Computed values

Within r2SCAN, the lanthanum silver bismuth sulfide La$_{2}$AgBiS$_{5}$ [Pnma, #62] is found to have a bismuth 6s band centre (filled states only, valence band top at zero) of -10.01 eV, a Bi 6p PDOS per atom integrated over occupied states of 2.2, a S 3p PDOS per atom integrated over occupied states of 4.7 and a sulfur 3p band centre (filled states only, valence band top at zero) of -2.53 eV.

BaCu2Ge2O7 [Pnma] was studied in r2SCAN+U, where its zz component of the Ba electric-field-gradient tensor in its principal axis system equals -7.39 ×10²¹ V/m², its Ba quadrupolar asymmetry parameter η$_{Q}$ equals 0.20, its Ba quadrupolar coupling magnitude equals 42.2 MHz, its highest ν$_{NQR}$(Ba) equals 21.2 MHz, its zz component of the Cu electric-field-gradient tensor in its principal axis system equals -8.08 ×10²¹ V/m² and its Cu quadrupolar asymmetry parameter η$_{Q}$ equals 0.31.

Cd$_{2}$Sn$_{2}$SbP$_{3}$ [C2, #5] was studied in r2SCAN+rVV10, where its CBM effective mass equals 0.06 m_e.

Within r2SCAN, La5Ag4Ga [P4/mmm] is found to have a density of states at the Fermi energy of 0.76 per eV per atom.

C14H15N3 [Cc] was studied in r2SCAN+rVV10, where its cell volume per atom equals 8.8 Å3/atom.

the calcium palladium gold antimonide Ca$_{2}$Pd$_{4}$AuSb$_{3}$ [P$\bar{4}$m2, #115] was studied in r2SCAN, where its mean net atomic charge of Ca from Bader analysis equals 1.47 e, its mean net atomic charge of Pd from Bader analysis equals -0.60 e, its mean net atomic charge of Au from Bader analysis equals -0.52 e and its mean net atomic charge of Sb from Bader analysis equals -0.01 e.

C$_{12}$H$_{16}$AuS$_{8}$ [P1, #1] was studied in r2SCAN+rVV10, where its interband ε$_{2}$ at 0.5 eV equals 4.3, its interband ε$_{2}$ at 0.75 eV equals 1.2, its interband ε$_{2}$ at 1 eV equals 0.34, its interband ε$_{2}$ at 1.25 eV equals 0.15, its interband ε$_{2}$ at 1.5 eV equals 0.33 and its interband ε$_{2}$ at 2 eV equals 0.13.

Within r2SCAN+rVV10, CaLaSbTe [R3m, #160] is found to have a CBM effective mass of 0.32 m_e.

Mo3Cr3Si2 [R32] was studied in r2SCAN, where its interband ε$_{2}$ at 3 eV equals 25 and its interband ε$_{2}$ at 5 eV equals 11.

C$_{6}$H$_{6}$N$_{2}$O [P2$_{1}$/c, #14] was studied in r2SCAN+rVV10, where its N 2p PDOS per atom integrated over occupied states equals 3.9 and its nitrogen 2p band centre (filled states only, valence band top at zero) equals -4.30 eV.

Within r2SCAN, BaInSn intermetallic [P$\bar{6}$m2, #187] is found to have an interband ε$_{2}$ at 0.5 eV of 0.55, an interband ε$_{2}$ at 0.75 eV of 14, an interband ε$_{2}$ at 1 eV of 17, an interband ε$_{2}$ at 1.25 eV of 12, an interband ε$_{2}$ at 1.5 eV of 13 and an interband ε$_{2}$ at 2 eV of 19.

KLi$_{2}$PSe$_{4}$ [I$\bar{4}$2m, #121] was studied in r2SCAN+rVV10, where its mean atoms-in-molecules (AIM) basin volume for K equals 20.1 Å^3, its mean atoms-in-molecules (AIM) basin volume for Li equals 4.2 Å^3, its mean atoms-in-molecules (AIM) basin volume for P equals 14.7 Å^3 and its mean atoms-in-molecules (AIM) basin volume for Se equals 37.8 Å^3.